| Formula | Space group | Case | Method | Remark | Result |
|---|---|---|---|---|---|
| PtSrH2 | No. 166 | - | PET-MAD-S 1.6 (machine-learned potential) | - | G_VRH 27.72 GPa; isotropic Young's modulus in the Voigt–Reuss–Hill (VRH) scheme 69.83 GPa; elastic constant C11 89.14 GPa; elastic constant C12 35.61 GPa; elastic constant C13 22.21 GPa; elastic constant C33 97.33 GPa |
| HgPdTi4 | No. 123 | - | HSE06 | - | formation energy from the elements -0.33 eV per atom |
| SnZn2Cd3 | No. 123 | - | r²SCAN | - | lattice parameter a 3.067 angstrom; c-axis length 13.01 angstrom; density 7.965 g cm⁻³; avg. NN distance r_NN 2.940 angstrom; mean nearest-neighbour (NN) distance of cadmium for a coordination number of 8 2.970 angstrom |
| Ba2LaNbO6 | C2/m | -1% uniaxial strain along [100] | HSE06 | - | longest La–neighbour distance in the first coordination sphere 2.385 angstrom; average transverse strain 0.295 % |
| Ge2TiF8 | C2/m | - | rVV10 | - | hole effective mass m_h* harmonically averaged over directions 1.193 mₑ |
| HfB | No. 62 | on the lattice of TiB | PBEsol | - | average DOS within approximately ±0.2 eV of the Fermi level 0.501 states/eV per atom |
| LaRu2SiAs | I4mm | +0.5% biaxial strain in the (001) plane | r²SCAN | without LO-TO splitting | highest optical phonon frequency at Γ 367 cm⁻¹ |
| Ga4CuAu | No. 123 | - | PET-OMat-S (machine-learned potential) | - | lowest q = 0 optical phonon frequency ν_opt (minus sign if imaginary) 66.49 cm⁻¹ |
| RbCs2PF6 | No. 225 | - | HSE06 | without LO-TO splitting | highest optical phonon frequency at Γ 479 cm⁻¹ |
| SnCl2 | C2/m | - | r2SCAN+rVV10 | - | lowest q = 0 optical phonon frequency ν_opt (minus sign if imaginary) -33.78 cm⁻¹ |
| HfSiS4 | I41/amd | - | HSE03 | - | electron band mass 0.35 mₑ |
| ZrTa3Nb4 | P4/mmm | - | HSE06 | - | average DOS within approximately ±0.2 eV of the Fermi level 1.282 states/eV per atom |